r²SCAN+U+rVV10 gives TlVSbI6 (P312) an effective mass of electrons in the (001) plane of 0.93 mₑ and an electron effective mass along [001] of 0.59 mₑ. r²SCAN+rVV10 predicts that orthorhombic CeYTe3 (Cmcm, #63) has an n-type DOS effective mass of 0.65 mₑ, an effective density of states for electrons at T = 300 K of 1.3e+19 cm⁻³, an E(next same-spin CB) − E(lowest CB) of 0.36 eV, an effective mass of a hole (m*_h) of 0.53 mₑ, a density of states effective mass of holes of 0.55 mₑ and an effective density of states for holes at T = 300 K of 1e+19 cm⁻³.